First-principles data

| Crystal | Symmetry | Case | Method | Mean separation ⟨d⟩ between niobium and its 15 closest neighbors [Å] |
|---|---|---|---|---|
| NbPt<sub>2</sub>Si<sub>2</sub>Ti | Pmc2<sub>1</sub> | 1/1 superlattice | DFT-r2SCAN | 2.969 |